Simulation summary

The point defect Ni_Ir in TiIrCoAl (P4mm) (on 1 of 8 sublattice sites) was studied in rVV10 (remark: doubtful: it includes the strain energy of another functional's geometry), where its substitution energy equals 0.67 eV.
The point defect Mn_Ni (next to 4 Al and 8 Ni) in Ni5Al3 (Cmmm) (on 1 of 20 sublattice sites) was studied in LDA (remark: doubtful: it includes the strain energy of another functional's geometry), where its substitution energy equals 1.06 eV.
The point defect Nb_Zr in ZrSiC2 (P3m1) (on 1 of 9 sublattice sites) was studied in r2SCAN+D3(BJ)-ATM+SOC (remark: doubtful), where its substitution energy equals 0.81 eV.
Within SevenNet-0 (machine-learned potential), Ni substituting for Pd (6-fold site) in LuPdAl (P31m) (1 in 9) (remark: doubtful: it relaxed to a cell whose proportions differ from the given one's by over 8%) is found to have a substitution energy of 0.61 eV.
Within optB86b-vdW, the point defect Zn_Ti in Cu3Au-type TiPt3 (on 1 of 8 sublattice sites) (remark: doubtful: it includes the strain energy of another functional's geometry) is found to have a substitution energy of 1.12 eV.
The point defect Sn_Pd (site 2 of 2) in D022 Pd3In (on 1 of 24 sublattice sites) was studied in HSE06 (remark: doubtful: it includes the strain energy of another functional's geometry), where its substitution energy equals 0.13 eV.
Within PET-OMat-S (machine-learned potential), Sb substituting for Ge in Fe2AlGe (Fm-3m) (1 in 8) is found to have a substitution energy of 0.88 eV.
Pd substituting for Au in ZrAuGe2 (P4/mmm) (1 in 8) was studied in r2SCAN+SOC (remark: doubtful: it includes the strain energy of another functional's geometry), where its substitution energy equals -0.77 eV.
Within PBEsol, the point defect Cd_Lu in M'-type LuTaO4 (on 1 of 4 sublattice sites) is found to have a substitution energy of 8.53 eV.
The point defect Au_Hg (7-fold site) in CsHg (P-1) (on 1 of 16 sublattice sites) was studied in PBEsol, where its substitution energy equals 0.03 eV.
The point defect Te_In in InBi (P4/nmm) (on 1 of 16 sublattice sites) was studied in r2SCAN (remark: doubtful), where its substitution energy equals 0.64 eV.
Within optB88-vdW, the point defect Sb_Te (site 2 of 4) in Cd3STe2 (P1) (on 1 of 8 sublattice sites) (remark: doubtful: it includes the strain energy of another functional's geometry) is found to have a substitution energy of 1.38 eV.
The point defect Sb_Sn (site 3 of 3) in Sn3Ge5 (Cm) (on 1 of 12 sublattice sites) was studied in HSE06 (remark: doubtful: it includes the strain energy of another functional's geometry), where its substitution energy equals 0.50 eV.
Within MACE-MPA-0+D3(BJ) (machine-learned potential), Si substituting for Se in wurtzite CdSe (P63mc) (1 in 18) is found to have a substitution energy of 3.14 eV.
The point defect Mn_Cu in chalcopyrite CuAlTe2 (on 1 of 8 sublattice sites) was studied in MACE-MPA-0 (machine-learned potential), where its substitution energy equals 0.47 eV.
The point defect Cd_Au in Au2Cu13 (P-1) (on 1 of 4 sublattice sites) was studied in PBEsol, where its substitution energy equals 0.35 eV.